First-principles data

r2SCAN run on ZrSi2 [Cmcm], P trapped at a vacancy of Zr, P next to 2 Si and 5 Zr, one Si atom moved from its own site to a site of Zr finished: shortest phosphorus-silicon distance = 2.34 Å, shortest phosphorus-zirconium distance = 2.71 Å, distance from P to the nearest ideal Si lattice site (vacant) = 0.04 Å